Computed values

AlGaSc2O6 in R3, #146, Sc_{Ga}^0 center, 40-atom supercell / GGA-PBE / avg. 1NN radial relaxation around the defect (+ outward, − inward) 0.063 Å / maximum host-atom displacement 0.097 Å
Ga4AsSb3 in P3m1, #156, As_{Sb}^0 center (site 1 of 3), 32-atom supercell / GGA-PBE / avg. 1NN radial relaxation around the defect (+ outward, − inward) -0.118 Å / maximum host-atom displacement 0.161 Å
Ti2NiMnO6 in R3, #146, Ni_{Mn}^0 center, 40-atom supercell / GGA-PBE / avg. 1NN radial relaxation around the defect (+ outward, − inward) -0.030 Å / maximum host-atom displacement 0.037 Å
NbWSi4 in C2/m, #12, W_{Si}^0 center (next to 2 Nb, 5 Si and 3 W), 36-atom supercell / GGA-PBE / avg. 1NN radial relaxation around the defect (+ outward, − inward) 0.031 Å / maximum host-atom displacement 0.115 Å
Ge3SiO8 in Immm, #71, V_{O}^0 center (site 3 of 3), 36-atom supercell / GGA-PBE / avg. 1NN radial relaxation around the defect (+ outward, − inward) -0.069 Å / maximum host-atom displacement 0.106 Å
Al4GeO8 in C2/m, #12, V_{Al}^0 center (4-fold site), 26-atom supercell / r²SCAN / avg. 1NN radial relaxation around the defect (+ outward, − inward) 0.149 Å / maximum host-atom displacement 0.270 Å
InAl2Sb3 in P3m1, neutral Al-on-Sb antisite (site 2 of 6), 36-atom cell / GGA-PBEsol / avg. 1NN radial relaxation around the defect (+ outward, − inward) -0.126 Å / maximum host-atom displacement 0.199 Å
SiSn in Imm2, #44, V_{Sn}^0 center (site 3 of 3), 30-atom supercell / r²SCAN / avg. 1NN radial relaxation around the defect (+ outward, − inward) -0.386 Å / maximum host-atom displacement 0.570 Å
CdZn2O3 in P63mc, neutral Zn vacancy (site 1 of 2), 48-atom cell / r²SCAN / avg. 1NN radial relaxation around the defect (+ outward, − inward) 0.187 Å / maximum host-atom displacement 0.197 Å
Al4ThC4 in I4/m, #87, V_{Al}^0 center, 27-atom supercell / r²SCAN / avg. 1NN radial relaxation around the defect (+ outward, − inward) 0.111 Å / maximum host-atom displacement 0.228 Å
alpha-trilithium nitride, V_{N}^0 center, 32-atom supercell / GGA-PBEsol / avg. 1NN radial relaxation around the defect (+ outward, − inward) 0.176 Å / maximum host-atom displacement 1.050 Å
Cd2STe in R3m, #160, V_{S}^0 center (site 1 of 2), 32-atom supercell / GGA-PBEsol / avg. 1NN radial relaxation around the defect (+ outward, − inward) -0.211 Å / maximum host-atom displacement 1.010 Å
Mg3ZnO4 in Pmm2, neutral O vacancy (site 1 of 4), under +0.75% of biaxial strain in the (010) plane ({0001} on the underlying hexagonal axes), 32-atom cell / GGA-PBEsol / avg. 1NN radial relaxation around the defect (+ outward, − inward) -0.019 Å / maximum host-atom displacement 0.123 Å
Ge9Si7 in Pm, #6, V_{Ge}^0 center (site 5 of 9), 32-atom supercell / GGA-PBEsol / avg. 1NN radial relaxation around the defect (+ outward, − inward) -0.229 Å / maximum host-atom displacement 0.410 Å
alpha-Ta2C in P-3m1, neutral Ta vacancy, under -1.5% of biaxial strain in the (0001) plane, 27-atom cell / GGA-PBEsol / avg. 1NN radial relaxation around the defect (+ outward, − inward) 0.059 Å / maximum host-atom displacement 0.060 Å
Ga3V3N8 in Pm, neutral V vacancy (site 1 of 3), 28-atom cell / GGA-PBEsol / avg. 1NN radial relaxation around the defect (+ outward, − inward) 0.383 Å / maximum host-atom displacement 1.157 Å
Al7GaN8 in Cm, #8, V_{N}^0 center (site 8 of 8), 32-atom supercell / LDA / avg. 1NN radial relaxation around the defect (+ outward, − inward) -0.040 Å / maximum host-atom displacement 0.082 Å
Zn2MgAs2P4 in P-42m, #111, V_{Zn}^0 center, 36-atom supercell / r²SCAN / avg. 1NN radial relaxation around the defect (+ outward, − inward) 0.399 Å / maximum host-atom displacement 1.669 Å
HgCdSe2 in R3m, #160, Cd_{Hg}^0 center, 28-atom supercell / GGA-PBE / avg. 1NN radial relaxation around the defect (+ outward, − inward) -0.021 Å / maximum host-atom displacement 0.022 Å
carborundum in Cm, #8, V_{Si}^0 center (site 5 of 5), 30-atom supercell / r²SCAN / avg. 1NN radial relaxation around the defect (+ outward, − inward) 0.198 Å / maximum host-atom displacement 0.795 Å
TiHf3O8 in I-42m, #121, V_{Hf}^0 center (4-fold site), 24-atom supercell / LDA / avg. 1NN radial relaxation around the defect (+ outward, − inward) 0.257 Å / maximum host-atom displacement 0.396 Å
dicopper oxide in Pn-3m, #224, V_{O}^0 center, 24-atom supercell / GGA-PBE / avg. 1NN radial relaxation around the defect (+ outward, − inward) -0.328 Å / maximum host-atom displacement 0.328 Å
AlIn4As5 in Cm, #8, V_{As}^0 center (site 1 of 5), 30-atom supercell / r²SCAN / avg. 1NN radial relaxation around the defect (+ outward, − inward) -0.194 Å / maximum host-atom displacement 0.708 Å
A15 triniobium germanide in Pm-3n, #223, V_{Ge}^0 center, 32-atom supercell / GGA-PBEsol / avg. 1NN radial relaxation around the defect (+ outward, − inward) 0.019 Å / maximum host-atom displacement 0.021 Å